Calculated properties

| Crystal | Symmetry | System | Theory | Result |
|---|---|---|---|---|
| Zn4ZrBi2As2 | #123 | - | MACE-MPA-0 (machine-learned potential) | elastic constant C44 11.33 GPa |
| B2 CdAg | - | on the lattice of MgAg | DFT-LDA | density of states within about 0.2 eV of the Fermi level 0.238 states/eV per atom |